Calculated properties

1. monoclinic Hg3SbI3 (space group Pm): r2SCAN+rVV10 hole mass (along b) 0.073 m_e, hole mass (at 5° from c) 1.1 m_e, hole mass (at 5° from the normal to the bc plane) 4.7 m_e
2. monoclinic rubidium silver plutonium sulfide Rb2Ag2PuS4 (space group C2/m): r2SCAN+rVV10 hole mass (along b) 0.86 m_e, hole mass (along a) 3.5 m_e
3. AgCoCl3 (space group C2/c): r2SCAN+U+rVV10 hole mass (at 5° from the normal to the bc plane) 2.8 m_e, hole mass (along b) 3.2 m_e, hole mass (at 5° from c) 7.3 m_e
4. monoclinic neodymium holmium chloride NdHoCl3 (space group C2/m): r2SCAN+rVV10 hole mass (along b) 1.2 m_e, hole mass (along a) 1.7 m_e, hole mass (normal to the ab plane) 50 m_e
5. monoclinic Cu2ZrTeSeS (space group C2/m): r²SCAN hole mass (along b) 0.26 m_e, hole mass (at 22° from [10−1]) 1.7 m_e, hole mass (at 29° from [101]) 3.3 m_e
6. Cs2AcNpSe4 (space group P2/m): r2SCAN+rVV10 hole mass (along b) 0.31 m_e, hole mass (at 3° from the normal to the bc plane) 4.1 m_e, hole mass (at 3° from c) 13 m_e
7. Na3Cr2P3S12 (space group P21/c): r²SCAN hole mass (at 11° from a) 12 m_e, hole mass (along b) 42 m_e, hole mass (at 11° from the normal to the ab plane) 43 m_e
8. CeCdAsO (space group P4/nmm): r²SCAN hole mass (in the ab plane) 21 m_e, hole mass (along c) 11 m_e